First-principles data

low-density amorphous InGaZnO4 (5.53 g/cm³), In atom (with a share of the trapped electrons; neighbours O at 2.07, 2.15, 2.25 and 2.50 Å; nearest metal In at 2.86 Å; 2.55 Å from the defect) at interstitial H (charge -1; as a hydroxyl; nearest metals Zn at 2.5 Å, Zn at 2.5 Å, In at 2.6 Å, Ga at 2.7 Å and Ga at 2.9 Å) by r2SCAN (remark: a learned potential made the glass; metals trap two of the electrons, and in HSE06 such forms are almost never as stable as charge +1) => change in s-orbital occupation in the atomic sphere relative to the same atom in the defect-free structure 0.11
transfer of one H atom from adsorbed cyclo[CH2CH2CH2CH2CH2] to the surface, giving cyclo[CH2CH2CH2CH2CH]*, on the aluminum-terminated (100) facet of RuAl by rev-vdW-DF2 => carbon-hydrogen distance in the activated complex (bond being broken) 1.54 Å, TS imaginary mode frequency with a frozen slab (absolute value) 1278 1/cm, q_ads(TS), net Bader charge -0.70 e, E_ZPE(TS) − E_ZPE(IS) -0.18 eV